DFT results

Within r²SCAN ΔSCF, the (V_O–C_Si) defect complex in low quartz (silicon(IV) oxide) (charge +2, atom: C with 3 O at 1.27 to 1.29 Å, part of the defect) (remark: such values missed their lab check; less sure, as charge may have moved towards the hole) is found to have a final-state (screening) part of the C 1s shift (relative to C on Si's site at charge 0) of -0.08 eV. Within LAK on r²SCAN geometries, an H atom (neighbours Zn at 1.58 Å (which has 2 O), Ga at 1.85 Å (4 O); nearest O at 2.48 and 2.56 Å) at an O vacancy holding one H (charge 0; as H on metal; the missing O was bonded to 1 Ga and 3 Zn; nearest metals Ga at 1.7 Å, Zn at 2.1 Å, Zn at 2.1 Å, Zn at 2.5 Å and Ga at 3.2 Å) in a-GaZnO (Ga:Zn = 1:5) (remark: a learned potential made the glass; this form is never the stable one in HSE06) is found to have a net s spin on the atom (in its PAW sphere) of 0.011 electrons. Within optB88-vdW//rev-vdW-DF2, PF3 adsorbed on Ru(0001) (remark: the same calculation in rev-vdW-DF2 missed its lab check) is found to have an adsorption energy (negative if bound) of -1.80 eV and a formation energy (against HF(g), PH3(g) and H2(g)) of -3.34 eV. N on O's site in amorphous In-Ga-Zn oxide (In:Ga:Zn = 3:2:1) (at an O site originally bonded to Ga at 2.00 Å, In at 2.15 Å, In at 2.17 Å, In at 2.23 Å) was studied in HISS (remark: a learned potential made the glass; not checked against measurements, and a related check on crystals missed; a single hole may be bound too weakly; one site in one model), where its effective correlation energy U equals 0.11 eV. Within r²SCAN+rVV10, Hf_Sn in tetragonal tin(II) oxide (remark: the spin is unsure) is found to have a unpaired electrons (charge +1) of 1 and a local moment on the Hf atom (charge +1, in its PAW sphere) of 0.30 μB. Sr_Hf in monoclinic hafnium dioxide (net spin 0 μB at charge 0 and 1 μB at charge -1, in a metastable form at charge -1) was studied in HISS (remark: one charge is never the lowest (negative U); this method missed its lab check), where its transition level above valence band (0/-1) equals 2.25 eV and its transition level below conduction band (0/-1) equals 4.32 eV. Within LDA + Kubo-Greenwood on PBEsol geometries, antisite disorder in zirconium trialuminide (space group I4/mmm) (D023 structure, long-range order parameter 0.74, where 1 is ordered and 0 random, atoms at rest, averaged over directions) (remark: not checked against measurements) is found to have a residual resistivity of 147 μΩ cm. Within rev-vdW-DF2, AlF2I* on Al-terminated Al3Ti(110) (remark: this method missed its lab check on binding energies) is found to have a harmonic free energy of adsorption at 10 Pa (200 °C) of -0.92 eV, a harmonic free energy of adsorption at 10 Pa (300 °C) of -0.65 eV and a harmonic free energy of adsorption at 10 Pa (400 °C) of -0.38 eV. The reaction HfCp(NMe2)3 → C11H22HfN3* + H* (by C-H scission; HfCp(NMe2)3 = (cyclopentadienyl)tris(dimethylamido)hafnium) at a full inhibitor layer of acetylacetone (enol) (bound by Hacac → C5H7O2* + ½ H2; 2.7 per nm²), less one molecule per cell, on bare W(110) (1.48 nm² cell) was studied in optB88-vdW//r²SCAN+rVV10 (remark: not checked against measurements), where its transition-state energy (relative to the separated reactants) equals -0.67 eV, its activation barrier (from the adsorbed state) equals 1.20 eV, its shift of the transition-state energy by the inhibitor (inhibited less uninhibited surface, each at its best site) equals 1.85 eV and its reaction energy (from the separated reactants to the adsorbed products) equals -1.69 eV. the P-decorated Σ9 [1-10] (221) symmetrical tilt GB in CsCl-type NiAl (P on Al sites) (4.06 solute atoms per nm²) was studied in PBEsol + Landauer transport (remark: the same calculation in r2SCAN missed its lab check on pure metals' clean boundaries; a lower structure may exist; the solute changed the boundary's structure; may not be converged), where its specific resistance added to the clean boundary's equals 0.060 fΩ m², its specific resistance equals 1.12 fΩ m², its mean electron reflection probability equals 54.4 % and its Landauer conductance per area equals 0.4849 ×10¹⁵ S/m². Within ωB97M-V//PBE0-D3(BJ), the gas-phase reaction SiH3(NMe2) + HF → SiH2F(NMe2) + H2 (remark: not checked against measurements; the barrier from the reactants' complex may be much higher) is found to have an activation enthalpy at 298 K (one step, from separated reactants) of 99.2 kJ/mol, a Gibbs energy of activation at 298 K and 1 bar (one step, from separated reactants) of 142 kJ/mol, a Gibbs energy of activation at 500 K and 1 bar (one step, from separated reactants) of 173 kJ/mol and a Gibbs energy of activation at 700 K and 1 bar (one step, from separated reactants) of 203 kJ/mol. Within PBEsol ΔSCF on r²SCAN+rVV10 geometries, an F atom (bonded to C; one of 2 alike) of intact adsorbed CF2 on bare NiSi(010), in the setting Pnma, whose b is the shortest axis (coverage 0.89 per nm²) (remark: its lab check passed, but had no case like this; the thin slab distorts; the surface is metastable, as it has a lower form; at best metastable, as a reacted form is lower; a bond of the surface opens) is found to have a core-level F 1s binding energy (from the Fermi level, calibrated to one measured line) of 686.03 eV. gas-phase ligand exchange between MoCl5 and Al(CH3)3 to form Mo(CH3)Cl4 and Al(CH3)2Cl was studied in r²SCAN-D4//ωB97X-D3(BJ) (remark: not checked against measurements), where its reaction enthalpy at 298 K equals -84.9 kJ/mol. LuCd3 (space group Cmcm) (r2SCAN structure, axes c < a < b) was studied in LAK, where its ballistic conductance per area (across the (111) plane) equals 0.529 ×10¹⁵ S/m². Within HSE06-D3//r²SCAN+rVV10, atomic Cl adsorbed on Si(100)-(2×1), with one F on each dimer atom (coverage 0.85 per nm²) (remark: not checked against measurements; a bond of the surface opens) is found to have an adsorption energy (negative if bound) of -2.46 eV and an adsorption energy (against half a free Cl2 molecule) of -1.15 eV. Within PBEsol + Boltzmann transport, D022 Al3Ti(112) under a thin melt-quenched TiN layer (layer of 44 atoms per nm², mean of 2 samples, 110 Å² surface cell) (remark: the same calculation in r2SCAN missed its lab check on pure metals; a learned potential made the layer; so thin a layer can crystallize, which makes the result depend on the cell) is found to have a diffuseness 1 - p of electron scattering (share of drift momentum lost, 0 if specular) of 0.909, an added resistivity times thickness per surface of a thick film (averaged over current directions) of 22.93 μΩ cm nm, an added resistivity times thickness per surface of a thick film (current along [11-1]) of 27.19 μΩ cm nm and an added resistivity times thickness per surface of a thick film (current along [1-10]) of 18.67 μΩ cm nm. Within rev-vdW-DF2//PBE0-D3(BJ), the gas-phase reaction Al(N(CH3)2)2(hfac) → Al(N(CH3)2)2 + hfac (hfac: hexafluoroacetylacetonate) (remark: not checked against measurements) is found to have a reaction enthalpy at 298 K of 550.3 kJ/mol. Within ωB97M-V/C-PCM//B3LYP-D4, the aqueous cleavage of the Nb-N bond of NbO(OH)2-NHNbO(OH)2 (a cluster model of the oxidised surface of a nitride of Nb) by HF2⁻ (3 further explicit waters, etchant at 1 mol/L, a path on which the metal first binds the new group) (remark: this method missed its lab check; no saddle was found, so a constrained structure stands in for it; includes the metal's uptake of water; the metal may hold too few waters; forms with a further bridge, which can be much lower, were left out) is found to have a Gibbs energy of the third transition state relative to the separated reactants (Nb-N breaks, 25 °C) of -99.0 kJ/mol. An O atom (bonded to 2 In and 1 Ga; 3.10 Å from the defect) at an O vacancy holding two H (charge 0; as two H on metals; the missing O was bonded to 3 Ga; nearest metals Ga at 1.6 Å, Ga at 2.1 Å, Ga at 2.8 Å, Ga at 2.9 Å and Zn at 3.3 Å) in amorphous InGaZnO4 (cooled at 3 K/ps) was studied in HSE06 on r²SCAN geometries (remark: such values missed their lab check; a learned potential made the glass; includes a lasting rearrangement of the glass), where its quadrupole coupling C_Q of ¹⁷O equals -5.54 MHz. Within r²SCAN-D4/SMD//B3LYP-D4 with no outer waters and a literature proton hydration energy, the reaction [HfCl3(OH)(H2O)2] + Cl⁻ + H⁺ ⇌ [HfCl4(H2O)2] + H2O in aqueous solution (remark: not checked against measurements, and ωB97M-V/SMD's mean absolute error on binding constants is 8.1 log units) is found to have a log10 of the equilibrium constant at 25 °C of 4.6. The reaction O-H* + Ru(EtCp)2 → O-Ru(EtCp)* + EtCpH (Ru(EtCp)2 = bis(ethylcyclopentadienyl)ruthenium) at a full inhibitor layer of bis(dimethylamino)dimethylsilane (bound by SiMe2(NMe2)2 + H* → SiC4H12N* + C2H7N; 2.0 per nm²) on β-Si3N4(0001) with mixed OH/NH termination (6.0 and 6.0 groups per nm², respectively) (1.50 nm² cell, gas at 10 Pa) was studied in transition-state theory on optB88-vdW//r²SCAN+rVV10 (remark: not checked against measurements; from a constrained structure, not a true saddle; the final products' energy is unknown; the slab has a lower form; with estimated vibrations), where its log10 of the net rate per site in s⁻¹, ignoring competing reactions (150 °C) equals -41.2, its log10 of the net rate per site in s⁻¹, ignoring competing reactions (250 °C) equals -33.5 and its log10 of the net rate per site in s⁻¹, ignoring competing reactions (350 °C) equals -28.3. the first transition state in the aqueous cleavage of the Ge-O bond of Ge(OH)3-OSi(OH)3 (a cluster model of SiGe's oxide) by acid hydrolysis with H3O⁺ (3 further explicit waters, etchant at 1 mol/L, associative path; at this point: Ge-O forms) was studied in B3LYP-D4/C-PCM, where its Ge-O distance (bond to the leaving group) equals 1.765 Å, its magnitude of the imaginary frequency equals 79 cm-1, its Ge-O distance (forming bond) equals 2.457 Å and its angle between the forming bond and the bond to the leaving group equals 82 degrees. a Pbcn Hf0.5Zr0.5O2 (011) slab in vacuum (7 cation layers) (indexed on a 4.9 × 5.7 × 5.2 Å cell, Hf and Zr in alternate planes, bare) was studied in r²SCAN+rVV10 (remark: not checked against measurements), where its mean bond length in cation layer 1 (counted from the face with the higher vacuum level) equals 2.015 Å, its mean bond length in cation layer 2 (counted from the face with the higher vacuum level) equals 2.066 Å, its mean bond length in cation layer 3 (counted from the face with the higher vacuum level) equals 2.092 Å, its mean bond length in cation layer 4 (counted from the face with the higher vacuum level) equals 2.084 Å, its mean bond length in cation layer 5 (counted from the face with the higher vacuum level) equals 2.093 Å and its mean bond length in cation layer 6 (counted from the face with the higher vacuum level) equals 2.070 Å. AlN (space group P63mc) (wurtzite structure, under a constant hydrostatic pressure of 4 GPa, in tension along [0001], other stresses relaxed, stress and strain counted from the hydrostatic state) was studied in HSE06 on r²SCAN geometries (remark: on a coarse k-mesh that may miss the band edges), where its band gap (at r2SCAN's highest stress) equals 3.63 eV.